Computed values

| crystal | symmetry | method | remark | effective mass of electrons [m₀] |
|---|---|---|---|---|
| rhombohedral Cd3S2Se | R3 | PBE+D3 | - | 0.10 |
| Ti2N2O | Cc | GLLB-SC | doubtful | 1.60 |